Calculations on rhombohedral Ti2Mo3 in R-3m with r2SCAN+SOC (remark: doubtful: it includes the strain energy of another functional's geometry) yield an energy of formation of -0.15 eV per atom.